Crystal	Space group	Case	Theory	Remark	Ni-rich equilibrium activation enthalpy of interstitial diffusion, with its most stable site as the zero of energy [eV]	Si-rich equilibrium activation enthalpy of interstitial diffusion, with its most stable site as the zero of energy [eV]
NiSi	Pnma	dissolved Mo, rich limits set by the pure elements or spontaneous vacancies, ignoring other compounds	DFT-r2SCAN	not checked against measurements	3.69	4.63